CdTi2C [Cm, No. 8] by GAM → density of states within about 0.4 eV of the Fermi level 0.673 states/eV per atom
NaGaSiO4 [I-4, No. 82] by MS0 → mean electron effective mass 0.46 m_e
yttrium disilicide (YSi2) [P6/mmm, No. 191], +3.6% shear strain between [0001] and [1-100] by r2SCAN meta-GGA → density of states within about 0.2 eV of the Fermi level 0.551 states/eV per atom, mean Fermi velocity 7.402 10⁵ m/s, energy relative to the unstrained cell 3.852 meV/atom, shear stress 1.792 GPa
Ti4CuAl5 [P-6m2, No. 187] by MACE-MPA-0 (machine-learned potential) → shear modulus (Hill average) 48.64 GPa, Young's modulus (Hill average) 126.7 GPa, elastic constant C11 137.0 GPa, elastic constant C12 85.01 GPa, elastic constant C13 75.12 GPa, elastic constant C33 237.3 GPa
LiLa2CuO2Se2 [P-4m2, No. 115] by ωB97X → calculated band gap 7.93 eV
Mn6N [P-31m, No. 162], +1.6% biaxial strain in the (0001) plane, other dimensions held by SevenNet-l3i5 (machine-learned potential) → lowest optical phonon at the zone centre (negative if imaginary) 94.77 cm⁻¹
Na2GeMoN4 [I-4, No. 82] by HSE06 hybrid DFT → lattice constant a 5.228 Å, lattice constant c 8.285 Å, density 3.969 g/cm³, mean distance to the nearest neighbour 1.999 Å
Cu2Ag2SnSb [P4mm, No. 99] by DFT (PBEsol) → bulk modulus 99 GPa